| Compound | Case | Functional | Remark | Zn-Te Wiberg bond order (bond to the leaving group) | Partial charge on the central Zn from IAO population analysis [e] | IAO charge on the leaving Te [e] |
|---|---|---|---|---|---|---|
| transition state of neutral hydrolysis of the Zn-Te bond in Zn(OH)(H2O)2-TeH (ZnTe cluster) in aqueous solution | 3 further explicit waters, in pure water, hydrolysis; at this point: Zn-Te breaks | ωB97M-V/SMD//B3LYP-D4 | the vibrations don't confirm a saddle | 0.05 | 1.54 | -0.81 |